Task: estimate the GGA-PBE result for FeNiB2 in Pmn21 (-1.5% uniaxial strain along [100]).
Answer: maximum distance from Ni to its first-shell neighbors 2.187 angstrom and strain averaged over the two transverse directions 0.643 %

Q: What does TPSS give for ordered Hf0.5Zr0.5N in P4/nmm (lattice fixed to that of HfTiN2)?
A: The density of states within about 0.2 eV of the Fermi energy is 0.276 states/eV per atom.